{"compound": "ZnAg2MgBa", "space_group": "Imm2", "method": "r²SCAN", "mean Bader charge on barium atoms [e]": 1.21, "mean Bader charge on magnesium atoms [e]": 1.33, "mean Bader charge on silver atoms [e]": -0.90, "mean Bader charge on zinc atoms [e]": -0.74}